{"formula": "H2O/a-SiO2 (4.1 F nm⁻²)", "case": "0.69 intact molecules per nm²", "xc": "HSE06-D3//r²SCAN+rVV10", "remark": "not checked against measurements; one small patch, and a learned potential made the glass; the surface is metastable, as it has a lower form", "ΔE_ads (negative means binding) [eV]": -0.33}
{"formula": "EtOH adsorbed on bare α-Al2O3(0001)", "case": "0.73 intact molecules per nm²", "xc": "HSE06-D3//r²SCAN+rVV10", "ΔE_ads (negative means binding) [eV]": -1.76}
{"formula": "CO2 adsorbed on Ru(10-15)", "xc": "r²SCAN+rVV10//rev-vdW-DF2", "remark": "the same calculation in rev-vdW-DF2 missed its lab check", "binding energy to the surface (negative if bound) [eV]": -1.48, "formation energy relative to H2O(g), CH4(g) and H2(g) [eV]": 0.84}
{"formula": "F* on Mo(110) with 14.3 pre-adsorbed Si* per nm²", "case": "supercell area of 1.12 nm²", "xc": "rev-vdW-DF2", "remark": "this method missed its lab check on clean surfaces", "binding energy to the surface (negative if bound) [eV]": -5.13, "ΔE_ads relative to the clean surface (positive = weaker adsorption) [eV]": 0.06}
{"formula": "Ta(NtBu)(NEt2)3 adsorbed on bare monoclinic HfO2(-111)", "case": "0.57 intact molecules per nm²", "xc": "ωB97M-V//r²SCAN+rVV10", "remark": "not checked against measurements", "ΔE_ads (negative means binding) [eV]": -3.17}
{"formula": "iPrOH adsorbed on Si(111), with one H on each top Si atom", "case": "0.87 intact molecules per nm²", "xc": "ωB97M-V//r²SCAN+rVV10", "remark": "not checked against measurements", "ΔE_ads (negative means binding) [eV]": -0.32}
{"formula": "Ge(100)-(2×1) with one OH and one H on each dimer (OH all on the same side of the row) and adsorbed TiCl4", "case": "0.78 intact molecules per nm²", "xc": "RPA@PBEsol//r²SCAN+rVV10", "remark": "not checked against measurements", "ΔE_ads (negative means binding) [eV]": -1.05}
{"formula": "pyrrole adsorbed on β-Si3N4(0001) with 6.0 NH2 and 6.0 NH per nm²", "case": "0.67 intact molecules per nm²", "xc": "rev-vdW-DF2//r²SCAN+rVV10", "remark": "not checked against measurements", "ΔE_ads (negative means binding) [eV]": -0.48}
{"formula": "CO2 on the bare surface of amorphous InGaZnO4", "case": "0.86 intact molecules per nm²", "xc": "r²SCAN+rVV10", "remark": "not checked against measurements; one small patch, and a learned potential made the glass; a bond of the surface opens", "ΔE_ads (negative means binding) [eV]": -1.34}
{"formula": "CH3Br surface species on an Al3Ti(110) slab with aluminum termination", "xc": "optB88-vdW//rev-vdW-DF2", "remark": "the same calculation in rev-vdW-DF2 missed its lab check", "binding energy to the surface (negative if bound) [eV]": -0.40, "formation energy relative to CH4(g), HBr(g) and H2(g) [eV]": 0.33}
{"formula": "F* on Ir(111) with 7.8 pre-adsorbed O* per nm²", "case": "supercell area of 1.03 nm²", "xc": "rev-vdW-DF2", "remark": "this method missed its lab check on clean surfaces", "binding energy to the surface (negative if bound) [eV]": -3.30, "ΔE_ads relative to the clean surface (positive = weaker adsorption) [eV]": 0.34}
{"formula": "Pt(PF3)4 adsorbed on bare Cu(111)", "case": "coverage 1.14 per nm², intact", "xc": "rev-vdW-DF2", "remark": "the same calculation in r2SCAN+rVV10 missed its lab check; at best metastable, as a reacted form is lower in r2SCAN+rVV10", "ΔE_ads (negative means binding) [eV]": -0.39}